Simulation summary

When Ru(C2H5)Cp adsorbed on Ru(10-15) is calculated with rev-vdW-DF2, the shortest Ru_ads–Ru_surf distance is 2.48 Å, the shortest adsorbate-to-substrate C–Ru bond distance is 2.22 Å, the shortest adsorbate-to-substrate H–Ru bond distance is 1.86 Å, the r_max(Ru–C), adsorbate-internal bonds is 2.17 Å, the intra-adsorbate C–H bond length is 1.21 Å and the largest C-C bond length inside the adsorbate is 1.53 Å.